crystal; case; functional; remark; result
chlorinated monoclinic HfO₂(-111) surface with 2.3 terminal and 6.9 bridging Cl atoms per nm²; reaction Mo(CO)6 → Mo(CO)5* + CO, 1.31 nm² supercell; r2SCAN+rVV10; includes the strain of a crowded layer; "Mo–Cl separation at the saddle point for the bond that forms 3.12 Å; Mo–C separation at the saddle point for the bond that breaks 3.08 Å; TS imaginary frequency (lower bound) 97 1/cm; ΔZPE‡ relative to the separated reactants -0.04 eV"
clean TiN(100); "reaction Si2Cl6 → SiCl3* + SiCl3* at a full inhibitor layer of butanethiol (bound by BuSH → C4H9S* + ½ H2; 5.6 per nm²), supercell area 1.78 nm², p_gas = 10 Pa"; transition-state theory on rev-vdW-DF2//r2SCAN+rVV10; "not checked against measurements; from a constrained structure, not a true saddle; the final products' energy is unknown; the inhibitors move aside, over an unknown barrier; the reference layer relaxed to a lower form; with estimated vibrations"; "log10 of the net rate per site in s⁻¹ at 250 °C, ignoring competing reactions -59.1; log10 of the net rate per site in s⁻¹ at 400 °C, ignoring competing reactions -46.3; log10 of the net rate per site in s⁻¹ at 550 °C, ignoring competing reactions -38.0"
bare Ru(0001); "triisobutylaluminium adsorbed on a full inhibitor layer of aniline (bound by aniline → C6H6N* + ½ H2; 1.9 per nm²), 1.57 nm² cell, gas at 10 Pa"; transition-state theory on optB88-vdW//r2SCAN+rVV10; "not checked against measurements; with estimated vibrations"; log10(equilibrium coverage) of the molecularly adsorbed species at 250 °C, as a fraction of sites and with reactions neglected 0.0
dried non-crystalline SiO₂ featuring exposed, strained Si sites and free OH groups at an areal density of 1.4 nm⁻²; reaction O-H* + Hf(MeCp)2Me(OMe) → O-Hf(MeCp)2(OMe)* + CH4 (Hf(MeCp)2Me(OMe) = methoxo(methyl)bis(methylcyclopentadienyl)hafnium), supercell area 1.45 nm², p_gas = 10 Pa; transition-state theory on HSE06-D3(BJ)//r2SCAN+rVV10; "r2SCAN+rVV10 missed its lab check on sticking probabilities; one patch of a glass that a learned potential made; the slab has a lower form; with estimated vibrations"; log10 of the rate constant from the adsorbed state in s⁻¹ at 250 °C -4.1
pristine W(110); "tetrakis(dimethylamido)hafnium adsorbed on a full inhibitor layer of benzoic acid (bound by PhCOOH → C7H5O2* + ½ H2; 2.0 per nm²), 1.48 nm² supercell"; r2SCAN+rVV10; -; "closest H···H contact between the adsorbed molecule and the inhibitor layer 2.21 Å; Δz of the precursor's Hf from the undisturbed layer's top heavy atom, positive above it 3.8 Å; net Bader charge on the adsorbed molecule 0.04 e"